Crystal	Case	Theory	Remark	Result
alpha-cristobalite SiO2 (101) surface carrying 4.9 × 10¹⁴ single silanols/cm²	band of the N-Si stretch of SiH bonded to two N and O (mixed with the symmetric N-C stretch of CH3 bonded to N; one mode per cell) at the reacting site after the step Hf-O-H* + SiH(NMe2)3 → Hf-O-SiH(NMe2)2* + HNMe2 (earlier: HfCl4 binds at O-H and loses Cl as HCl, then H2O replaces the grafted group's Cl with OH, releasing HCl (three times)), 1.6 nm² cell	DFT-PBEsol	the product may have lower forms	avg. bond length (stretching bonds) 1.814 Å
AlN(0001) with H2O on one quarter of the topmost Al atoms and OH on all the others	band of the Al-O stretch of OH bonded to Al (mixed with the bend of OH bonded to Al; motion of the slab's own bonds; the higher in wavenumber of 2 such; 2 modes per cell), 1.0 nm² cell	DFT-PBEsol	the slab has an unscreened polarization field	avg. bond length (stretching bonds) 1.773 Å
diamond(111), with one H on each top C atom	band of the antisymmetric Hf-N stretch of N bonded to two C and Hf (mixed with the torsion of CH3 bonded to N; skeletal bend at N bonded to two C and Hf; 2 modes per cell) at the reacting site after the step C-H* + Hf(NMe2)4 → C-Hf(NMe2)3* + HNMe2, 0.9 nm² cell	r2SCAN+rVV10	the product may have lower forms	avg. bond length (stretching bonds) 2.036 Å; bond-projected interatomic force constant in Cartesian coordinates 17.7 eV/Å²
otherwise H-terminated Si(110)	band of the Si-H stretch of SiH3 bonded to Si (2 modes per cell) at the reacting site after the step Si2H6(g) → Si2H5* + H* (at two bonded surface atoms (bare Si and bare Ge)), 1.3 nm² cell	DFT-PBEsol	the product may have lower forms	avg. bond length (stretching bonds) 1.501 Å
W(110) with O occupying threefold hollows at half-monolayer coverage, (2×1)	band of the Hf-Cl stretch of Cl bonded to Hf (one mode per cell) at the reacting site after the step HfCl4 → HfCl3* + Cl*, 1.1 nm² cell	rev-vdW-DF2	the product may have lower forms	avg. bond length (stretching bonds) 2.338 Å
amorphous InGaZnO4 slab bearing 6.9 OH per square nanometer of surface	band of the Ga-O stretch of OH bonded to Ga (the lower in wavenumber of 2 such; one mode per cell) at the reacting site before the step O-H* + O-ZnEt* → (O)2Zn* + C2H6 (earlier: ZnEt2 binds at O-H and loses Et as C2H6), 1.2 nm² cell	r2SCAN+rVV10	one small patch, and a learned potential made the glass	avg. bond length (stretching bonds) 1.824 Å; bond-projected interatomic force constant in Cartesian coordinates 16.6 eV/Å²
hydroxylated α-Al2O3(0001), with 15.3 bridging OH per nm²	band of the antisymmetric Ru-C stretch of C bonded to O and Ru (mixed with the skeletal bend at Ru bonded to six C and O; rock of CH3 bonded to C; the lower in wavenumber of 2 such; one mode per cell) at the reacting site after the step Ru(dmbd)(CO)3 → Ru(dmbd)(CO)2* + CO (dmbd = 2,3-dimethylbutadiene), 1.4 nm² cell	DFT-PBEsol	the product may have lower forms	avg. bond length (stretching bonds) 1.869 Å
(001) facet of monoclinic HfO2 hydroxylated to 7.6 bridging OH sites per nm²	band of the Mo-O stretch of O bonded to Hf and Mo (one mode per cell) at the reacting site after the step O-H* + O-MoO2Cl* → (O)2MoO2* + HCl (earlier: MoO2Cl2 binds at O-H and loses Cl as HCl), 1.1 nm² cell	DFT-PBEsol	the product may have lower forms	avg. bond length (stretching bonds) 1.792 Å